gas-phase ion-pair formation e⁻ + Sr(C5Me5)2 → Sr(C5Me5)⁺ + C5Me5⁻ + e⁻ by PBE0-D3(BJ)//ωB97X-D3(BJ) (remark: not checked against measurements) => thermodynamic threshold (T = 0 K) 6.68 eV